Calculated properties

thermal ALD of TiSi2 on Si/Ti-terminated C54-TiSi2(131) (axes a < b < c) from TiCpCl3, then SiH3CH3, doses: 10 Pa for 2 s then 100 Pa for 10 s, with 5 s purges by a mean-field microkinetic model on optB88-vdW//rev-vdW-DF2 (worse than guessing on published processes) (remark: this model missed its lab check; the model has no sink for the precursor's carbon, so any that stays limits growth; saturation is unsure, as dense layers rebuild the surface; no growth of TiSi2, with solid SiC favoured; that may be false, as this functional puts deposition too far uphill) => net Si growth per cycle (100 °C) 0.00 atoms/nm², net Ti growth per cycle (100 °C) 0.00 atoms/nm², net Si growth per cycle (200 °C) 0.00 atoms/nm², net Ti growth per cycle (200 °C) 0.00 atoms/nm², net Si growth per cycle (300 °C) 0.00 atoms/nm², net Ti growth per cycle (300 °C) 0.00 atoms/nm²
thermal ALD of ZrSi2 onto the Si-terminated ZrSi2(021) substrate (c < a < b axis convention) with a ZrF4 → SiH4 → H2 cycle, doses: 10 Pa for 2 s then 100 Pa for 10 s then 100 Pa for 10 s, with 5 s purges by a mean-field microkinetic model on rev-vdW-DF2 (worse than guessing on published processes) (remark: this model missed its lab check; some by-products' volatility is assumed; no growth of ZrSi2; that may be false, as this functional puts deposition too far uphill; growth may be false, as a reactant would probably just condense) => net Si growth per cycle (100 °C) 0.00 atoms/nm², net Zr growth per cycle (100 °C) 0.00 atoms/nm², net Si growth per cycle (200 °C) 0.00 atoms/nm², net Zr growth per cycle (200 °C) 0.00 atoms/nm²